Crystal  Symmetry  System  Theory  Density of states within about 0.2 eV of the Fermi level [states/eV per atom]  Mean Fermi velocity [10⁵ m/s]
lanthanum monoselenide  Fm-3m, #225  on the lattice of LaTe  DFT-PBE  0.669  6.794